The Al-Cl pair (Al_Zr–Cl_O) in monoclinic zirconium(IV) oxide (P21/c) (charge +1, spin 1/2, on the O site with 3 Zr at a mean 2.09 Å, about C1 symmetry, nucleus: Cl with 1 Al at 2.31 Å, 2 Zr at 2.52 to 2.55 Å and 1 O at 2.63 Å, part of the defect, 2.63 Å from the atom with the most spin) was studied in PBEsol on HSE06 geometries (remark: this charge is never the stable one; the isotropic part lacks core polarization; in a test radical the isotropic part was over 25% off the all-electron value), where its ³⁵Cl isotropic HFCC equals 6.60 MHz and its anisotropic ³⁵Cl hyperfine parameter b (A∥ = a + 2b) equals 13.7 MHz.